Al2Hg2Sb2TeSe [Cmm2, #35]; r2SCAN; net spin moment: 0.00 μB/atom
VSc3O6 [R-3, #148]; r2SCAN+U; volume: 11.5 A^3/atom
WLiN2 [P6_3/mmc, #194]; r2SCAN; width of the transparency window above the lowest plasmon: 0.00 eV; hyperbolic bandwidth: 0.00 eV; CIELAB chroma C*ab: 11; lightness index L*: 43; a*: -1; CIE b*: -11
MoCrB2 [Amm2], (013) surface; r2SCAN; surface formation energy: 2.92 J/m²
TiZn2In [P4/mmm], (111) surface; r2SCAN; surface formation energy: 1.40 J/m²
Rh8ZnSi3 [Pm], spin-orbit: if heavy; r2SCAN; minimum over directions of the phonon-limited resistivity ρ at 300 K (r2SCAN, with SOC correction if any): 49.26 μΩ·cm; resistivity anisotropy ρ_max/ρ_min (r2SCAN, with any spin-orbit correction): 1.26; electrical resistivity due to phonon scattering at 77 K in the Ziman approximation, using r2SCAN with any correction for spin-orbit interaction: 8.30 μΩ·cm; r2SCAN phonon-limited temperature coefficient of resistivity α at 300 K with any correction for spin-orbit coupling: 0.367 % per K; r2SCAN Drude scattering time τ of electrons at 300 K, including any SOC correction: 11.1 fs; r²SCAN intraband plasma frequency with spin-orbit coupling correction, if any: 2.82 eV
(10-12)-oriented CaSiTeO6 surface [P-31c, #163]; r2SCAN; VBM depth below vacuum: 6.41 eV
(11-26)-oriented Zr surface [R-3m, #166]; r2SCAN+D4; work function Φ: 3.36 eV [experiment: Zr (α, P63/mmc): work function = 4.05 eV]